{"compound": "TiSi2", "space_group": "Cmcm", "system": "P on Si's site, the 4c Si site whose nearest neighbor is Si at 2.38 Å", "method": "RPBE", "remark": "not checked against measurements", "formation energy relative to the most stable P site in the extreme Ti-rich limit, where a native defect has zero formation energy [eV]": 0.00, "formation energy relative to the most stable P site in the extreme Si-rich limit, where a native defect has zero formation energy [eV]": 0.00, "formation energy above that of the most favorable P site, for chemical potentials at the middle of their allowed range [eV]": 0.00}